First-principles data

| formula | space group | case | method | remark | result |
|---|---|---|---|---|---|
| AgAlMo₈Nb₄Ti₂ | C2/m, No. 12 | under uniaxial strain of -1.6% in the [100] direction | MACE-MPA-0 (machine-learned potential) | - | volume 16.5 Å³ per atom |
| intermetallic ZrAgZn₂ | Fm3̄m, No. 225 | - | PET-OMat-S (machine-learned potential) | without LO-TO splitting | highest zone-center phonon 201 cm⁻¹ |
| intermetallic TiGa₇ | Fm3̄m, No. 225 | under biaxial strain of +0.5% in the (001) plane | PBEsol+SOC | - | volume 16.5 Å³ per atom |
| FeGa₂S₄ (iron gallium sulfide) | P3̄m1, No. 164 | (101̄0)-layered antiferromagnetic order | rev-vdW-DF2 | - | calculated band gap 0.00 eV |